Simulation summary

amorphous HfO₂ with 6.7×10¹⁴ OH/cm², reaction Hf(NMe2)4 → HfC8H24N4(H)* (in which the surface's O-H bond parts, with what it took from the surface in brackets; Hf(NMe2)4 = tetrakis(dimethylamido)hafnium) at a full inhibitor layer of trimethoxy(propyl)silane (bound by Si(nPr)(OMe)3 + H* → SiC5H13O2* + CH4O; 2.5 per nm²), less one molecule per cell,, 1.19 nm² periodic slab, gas held at 10 Pa by transition-state theory on r2SCAN+rVV10 (remark: not checked against measurements; one patch of a glass that a learned potential made; the product can fall back, so it assumes a further step that takes 1 s; with estimated vibrations) -> log10 of the net rate per site in s⁻¹, ignoring competing reactions (150 °C) -11.4, log10 of the net rate per site in s⁻¹, ignoring competing reactions (250 °C) -13.2, log10 of the net rate per site in s⁻¹, ignoring competing reactions (350 °C) -14.4
clean tungsten (110) surface, reaction Hf(OtBu)4 → Hf(OtBu)3* + OtBu* (Hf(OtBu)4 = tetrakis(tert-butoxo)hafnium), 1.48 nm² periodic slab, gas held at 10 Pa by transition-state theory on optB88-vdW//r2SCAN+rVV10 (remark: r2SCAN+rVV10 missed its lab check on sticking probabilities; crowded by its periodic images; the product can fall back, so it assumes a further step that takes 1 s; with estimated vibrations) -> log10 of the net rate per site in s⁻¹, ignoring competing reactions (150 °C) 3.9, log10 of the net rate per site in s⁻¹, ignoring competing reactions (250 °C) 3.2, log10 of the net rate per site in s⁻¹, ignoring competing reactions (350 °C) 2.5, log10 of the net rate per site in s⁻¹, ignoring competing reactions (450 °C) 1.8
amorphous SiO2 with 4.1 OH per nm², reaction O-H* + Ru(EtCp)(NC4H4) → O-Ru(EtCp)* + pyrrole (Ru(EtCp)(NC4H4) = (ethylcyclopentadienyl)(pyrrolyl)ruthenium) at a full inhibitor layer of bis(dimethylamino)dimethylsilane (bound by SiMe2(NMe2)2 + H* → SiC4H12N* + C2H7N; 2.1 per nm²), less one molecule per cell,, 1.45 nm² cell, gas at 10 Pa by transition-state theory on optB88-vdW//r2SCAN+rVV10 (remark: not checked against measurements; no saddle was found; one patch of a glass that a learned potential made; the products lie above the transition state; the reference layer relaxed to a lower form; the slab has a lower form; with estimated vibrations) -> log10 of the net rate per site in s⁻¹, ignoring competing reactions (150 °C) -7.3, log10 of the net rate per site in s⁻¹, ignoring competing reactions (250 °C) -4.2, log10 of the net rate per site in s⁻¹, ignoring competing reactions (350 °C) -3.0
clean copper (111) surface, reaction HfCp(NMe2)3 → C11H22HfN3* + H* (by C-H scission; HfCp(NMe2)3 = (cyclopentadienyl)tris(dimethylamido)hafnium) at a full inhibitor layer of acetic acid (bound by AcOH → C2H3O2* + ½ H2; 6.7 per nm²), 1.48 nm² periodic slab, gas held at 10 Pa by transition-state theory on optB88-vdW//r2SCAN+rVV10 (remark: not checked against measurements; a product has no bond to the surface, and might desorb; assumes that the H is carried off; the inhibitors move aside, over an unknown barrier; with estimated vibrations) -> log10 of the net rate per site in s⁻¹, ignoring competing reactions (150 °C) -20.8, log10 of the net rate per site in s⁻¹, ignoring competing reactions (250 °C) -17.4, log10 of the net rate per site in s⁻¹, ignoring competing reactions (350 °C) -15.0
amorphous Al₂O₃ with 7.2×10¹⁴ OH/cm², reaction EtOH → OEt* + H* (by O-H scission; EtOH = ethanol), 1.11 nm² periodic slab, gas held at 10 Pa by transition-state theory on optB88-vdW//r2SCAN+rVV10 (remark: r2SCAN+rVV10 missed its lab check on sticking probabilities; one patch of a glass that a learned potential made; the product can fall back, so it assumes a further step that takes 1 s; the product is barely a minimum; the slab has a lower form; with estimated vibrations) -> log10 of the net rate per site in s⁻¹, ignoring competing reactions (150 °C) -6.2, log10 of the net rate per site in s⁻¹, ignoring competing reactions (250 °C) -7.4, log10 of the net rate per site in s⁻¹, ignoring competing reactions (350 °C) -8.4, log10 of the net rate per site in s⁻¹, ignoring competing reactions (450 °C) -9.1
clean TiN(100), reaction [C5H7O2]* + TiCl4 → Cl* + [C5H7O2]TiCl3* at a full inhibitor layer of acetylacetone (enol) (bound by Hacac → C5H7O2* + ½ H2; 3.4 per nm²), 1.78 nm² periodic slab, gas held at 10 Pa by transition-state theory on optB88-vdW//r2SCAN+rVV10 (remark: not checked against measurements; from a constrained structure, not a true saddle; in the adsorbed product the ligand only bridges to the surface; other bonds change too; the adsorbed precursor is ionized, so this holds only at about one per cell; the product can fall back, so it assumes a further step that takes 1 s; the top may be a constrained point on the way into the layer; with estimated vibrations) -> log10 of the net rate per site in s⁻¹, ignoring competing reactions (150 °C) -13.2, log10 of the net rate per site in s⁻¹, ignoring competing reactions (250 °C) -10.9, log10 of the net rate per site in s⁻¹, ignoring competing reactions (350 °C) -10.7
amorphous Si3N4 with 4.3 NH2 and 4.3 NH per nm², reaction C2H3O2* + H* → CH4 + CO2* at a full inhibitor layer of acetic acid (bound by AcOH + NH2* → C2H3O2* + NH3; 4.3 per nm²), 1.16 nm² cell by transition-state theory on optB88-vdW//r2SCAN+rVV10 (remark: r2SCAN+rVV10 missed its lab check on layers' densities and losses; its edge-sharing tetrahedra may be unusually reactive; one patch of a glass that a learned potential made; the loss may only thin the layer; the slab has a lower form; with estimated vibrations) -> log10 of the net rate per site in s⁻¹, ignoring competing reactions (150 °C) -28.6, log10 of the net rate per site in s⁻¹, ignoring competing reactions (250 °C) -20.6, log10 of the net rate per site in s⁻¹, ignoring competing reactions (350 °C) -15.2, log10 of the net rate per site in s⁻¹, ignoring competing reactions (450 °C) -11.2
Cu2O(100) with 5.6 bridging OH per nm² (a model of copper's native oxide), reaction [C6H6N]* + Ru(EtCp)2 → EtCp* + [C6H6N]Ru(EtCp) (Ru(EtCp)2 = bis(ethylcyclopentadienyl)ruthenium) at a full inhibitor layer of aniline (bound by aniline + OH* → C6H6N* + H2O; 4.2 per nm²), 1.43 nm² cell, gas at 10 Pa by transition-state theory on HSE06-D3(BJ)//r2SCAN+rVV10 (remark: not checked against measurements; a surface atom is drawn up, over an unknown barrier; from a constrained structure, not a true saddle; the final products' energy is unknown; with estimated vibrations) -> log10 of the net rate per site in s⁻¹, ignoring competing reactions (150 °C) -64.8, log10 of the net rate per site in s⁻¹, ignoring competing reactions (250 °C) -52.5, log10 of the net rate per site in s⁻¹, ignoring competing reactions (350 °C) -44.1
clean ruthenium (0001) surface, reaction RuCpEt(CO)2 → Ru(C5H5)Et(CO)* + CO* (RuCpEt(CO)2 = dicarbonyl(cyclopentadienyl)(ethyl)ruthenium) at a full inhibitor layer of butanethiol (bound by BuSH → C4H9S* + ½ H2; 5.7 per nm²), 1.57 nm² periodic slab, gas held at 10 Pa by transition-state theory on optB88-vdW//r2SCAN+rVV10 (remark: not checked against measurements; a structure isn't fully relaxed; a surface atom is drawn up, over an unknown barrier; from a constrained structure, not a true saddle; the final products' energy is unknown; the inhibitors move aside, over an unknown barrier; with estimated vibrations) -> log10 of the net rate per site in s⁻¹, ignoring competing reactions (150 °C) -59.3, log10 of the net rate per site in s⁻¹, ignoring competing reactions (250 °C) -48.5, log10 of the net rate per site in s⁻¹, ignoring competing reactions (350 °C) -41.2
amorphous Ta₂O₅ with 4.7×10¹⁴ OH/cm², reaction O-H* + Ru(tmm)(CO)3 → O-Ru(CO)3(tmm·H)* (Ru(tmm)(CO)3 = tricarbonyl(trimethylenemethane)ruthenium) at a full inhibitor layer of trimethoxy(propyl)silane (bound by Si(nPr)(OMe)3 + H* → SiC5H13O2* + CH4O; 1.6 per nm²), less one molecule per cell,, 1.27 nm² periodic slab, gas held at 10 Pa by transition-state theory on optB88-vdW//r2SCAN+rVV10 (remark: not checked against measurements; one patch of a glass that a learned potential made; the product can fall back, so it assumes a further step that takes 1 s; the slab has a lower form; with estimated vibrations) -> log10 of the net rate per site in s⁻¹, ignoring competing reactions (150 °C) -3.8, log10 of the net rate per site in s⁻¹, ignoring competing reactions (250 °C) -4.3, log10 of the net rate per site in s⁻¹, ignoring competing reactions (350 °C) -5.9
amorphous-like RuO₂ layer on Ru(0001) with 3.8 surface OH per nm² (modelling Ru's native oxide), reaction O-H* + HfCl4 → O-HfCl3* + HCl at a full inhibitor layer of acetylacetone (enol) (bound by Hacac + OH* → C5H7O2* + H2O; 2.5 per nm²), less one molecule per cell,, 1.57 nm² periodic slab, gas held at 10 Pa by transition-state theory on optB88-vdW//r2SCAN+rVV10 (remark: not checked against measurements; an unconfirmed saddle; its electronic state is in doubt; one patch of a glass that a learned potential made; with estimated vibrations) -> log10 of the net rate per site in s⁻¹, ignoring competing reactions (150 °C) 4.2, log10 of the net rate per site in s⁻¹, ignoring competing reactions (250 °C) 4.1, log10 of the net rate per site in s⁻¹, ignoring competing reactions (350 °C) 4.1
amorphous TiO2 with 4.1 OH per nm², reaction Ru(acac)3 → Ru(acac)2* + acac* (Ru(acac)3 = tris(acetylacetonato)ruthenium), 1.46 nm² cell, gas at 10 Pa by transition-state theory on rev-vdW-DF2//r2SCAN+rVV10 (remark: this method missed its lab check on sticking probabilities; a lower, reacted state exists; one patch of a glass that a learned potential made; the product can fall back, so it assumes a further step that takes 1 s; with estimated vibrations) -> log10 of the net rate per site in s⁻¹, ignoring competing reactions (150 °C) -9.8, log10 of the net rate per site in s⁻¹, ignoring competing reactions (250 °C) -11.2, log10 of the net rate per site in s⁻¹, ignoring competing reactions (350 °C) -12.2, log10 of the net rate per site in s⁻¹, ignoring competing reactions (450 °C) -12.9
(2×1)-reconstructed Si₀.₅Ge₀.₅(100) with each dimer atom capped by one H, reaction Ge-H* + PH3 → Ge-PH2* + H2, 1.22 nm² periodic slab, gas held at 10 Pa by transition-state theory on ωB97M-V//r2SCAN+rVV10 (remark: r2SCAN+rVV10 missed its lab check on sticking probabilities; one random arrangement of the alloy; with estimated vibrations) -> log10 of the net rate per site in s⁻¹, ignoring competing reactions (150 °C) -26.2, log10 of the net rate per site in s⁻¹, ignoring competing reactions (250 °C) -21.0, log10 of the net rate per site in s⁻¹, ignoring competing reactions (350 °C) -17.4, log10 of the net rate per site in s⁻¹, ignoring competing reactions (450 °C) -14.8
bare Mo(110), reaction MoO2Cl2 → MoO2Cl* + Cl* at a full inhibitor layer of (dimethylamino)trimethylsilane (bound by SiMe3(NMe2) → SiC5H14N* + ½ H2; 2.0 per nm²), less one molecule per cell,, 1.54 nm² cell, gas at 10 Pa by transition-state theory on r2SCAN+rVV10 (remark: not checked against measurements; the product can fall back, so it assumes a further step that takes 1 s; with estimated vibrations) -> log10 of the net rate per site in s⁻¹, ignoring competing reactions (250 °C) -1.2, log10 of the net rate per site in s⁻¹, ignoring competing reactions (400 °C) -1.0, log10 of the net rate per site in s⁻¹, ignoring competing reactions (550 °C) -0.8
AlN(0001) with 75% of the surface Al atoms bearing NH₂ and 25% bearing NH₃, reaction N-H* + MoO2(acac)2 → N-MoO(OH)(acac)2* (MoO2(acac)2 = bis(acetylacetonato)dioxomolybdenum), 1.00 nm² periodic slab, gas held at 10 Pa by transition-state theory on optB88-vdW//r2SCAN+rVV10 (remark: r2SCAN+rVV10 missed its lab check on sticking probabilities; a higher saddle may lie on the way; crowded by its periodic images; other bonds change too; the polar slab has an unscreened field; the product can fall back, so it assumes a further step that takes 1 s; with estimated vibrations) -> log10 of the net rate per site in s⁻¹, ignoring competing reactions (150 °C) -8.4, log10 of the net rate per site in s⁻¹, ignoring competing reactions (250 °C) -10.1, log10 of the net rate per site in s⁻¹, ignoring competing reactions (350 °C) -11.2, log10 of the net rate per site in s⁻¹, ignoring competing reactions (450 °C) -12.0